Simulation summary

polar orthorhombic (Pca21) HfO2, (111) film at +2% biaxial strain, uniform polarization reversal through the tetragonal structure by r2SCAN+rVV10 (remark: the tetragonal structure is no minimum here, so the path may pass by others) => anion switching displacement relative to the cations (mean) 0.532 Å, effective anion charge averaged over the switching path -1.93 e
polar orthorhombic (Pca21) ZrO₂ with Ce on 25% of the cation sites, zero stress, one Zr₂₄Ce₈O₆₄ SQS supercell, coherent switching path through the t-phase by r2SCAN+rVV10 (remark: the polar phase is strongly distorted) => anion switching displacement relative to the cations (mean) 0.410 Å, effective anion charge averaged over the switching path -1.96 e
polar orthorhombic (Pca21) ZrO₂ with Ba on 3.12% of the cation sites and compensating vacancies on 1.56% of the O sites, (111)-oriented film at +1% epitaxial strain, biaxial, one Zr₃₁BaO₆₃ special quasirandom structure, uniform switching through the Pbcm phase, oxygen ions passing through the cation planes by r2SCAN+rVV10 => anion switching displacement relative to the cations (mean) 0.704 Å, effective anion charge averaged over the switching path -2.03 e
polar orthorhombic (Pca21) HfO2 with Ca on 3.12% of the cation sites and compensating vacancies on 1.56% of the O sites, (001) film at +1% biaxial strain, one quasi-random Hf31CaO63 cell, uniform polarization reversal with the polar and spacer layers swapping roles by r2SCAN+rVV10 => anion switching displacement relative to the cations (mean) 0.529 Å, effective anion charge averaged over the switching path -1.91 e
polar Pca2₁ orthorhombic Hf₀.₅Zr₀.₅O₂, (001)-oriented film at 0% epitaxial strain, biaxial, one Hf₁₆Zr₁₆O₆₄ special quasirandom structure, uniform switching through the Pbcm phase, oxygen ions passing through the cation planes by r2SCAN+rVV10 => anion switching displacement relative to the cations (mean) 0.691 Å, effective anion charge averaged over the switching path -2.03 e
polar orthorhombic (Pca21) ZrO2 with Bi on 12.5% of the cation sites and compensating vacancies on 3.12% of the O sites, stress-free, one quasi-random Zr28Bi4O62 cell, uniform polarization reversal with oxygen crossing the cation planes, through Pbcm by r2SCAN+rVV10 => anion switching displacement relative to the cations (mean) 0.769 Å, effective anion charge averaged over the switching path -2.07 e
polar o-ZrO₂ co-doped on the cation sublattice with Lu (3.12%) and Ta (3.12%), stress-free, one SQS (Zr₃₀LuTaO₆₄), homogeneous switching, polar layers become spacers and spacers become polar by r2SCAN+rVV10 => anion switching displacement relative to the cations (mean) 0.575 Å, effective anion charge averaged over the switching path -1.97 e
polar o-ZrO₂ co-doped on the cation sublattice with Sc (6.25%) and Ta (6.25%), zero pressure, single Zr₂₈Sc₂Ta₂O₆₄ SQS realization, uniform (no nucleation or domain walls) switching via Pbcm with through-plane O displacement past the cations by r2SCAN+rVV10 => anion switching displacement relative to the cations (mean) 0.696 Å, effective anion charge averaged over the switching path -2.02 e